r2SCAN on HSE06 geometries predicts that the Pt_Si–Sb_Si complex in diamond cubic Si (Fd3̄m, No. 227) (charge 0, spin 1/2, about Cs symmetry, nucleus: Sb with 3 Si at 2.52 to 2.53 Å and 1 Pt at 2.55 Å, part of the defect, 2.55 Å from the atom with the most spin) (remark: the isotropic part lacks core polarization; in a test radical the isotropic part was over 25% off the all-electron value) has a ¹²¹Sb Fermi contact hyperfine constant of -83.2 MHz and an anisotropic ¹²¹Sb hyperfine constant b (A∥ = a + 2b) of -2.11 MHz. PBEsol on HSE06 geometries predicts that Sb_N in wurtzite AlN (P6₃mc, No. 186) (charge -1, spin 1/2, about Cs symmetry, nucleus: Sb with 4 Al at 2.36 to 2.41 Å, part of the defect, 2.41 Å from the atom with the most spin) (remark: the isotropic part lacks core polarization; in a test radical the isotropic part was over 25% off the all-electron value) has a ¹²¹Sb Fermi contact hyperfine constant of -11.4 MHz and an anisotropic ¹²¹Sb hyperfine constant b (A∥ = a + 2b) of 0.75 MHz.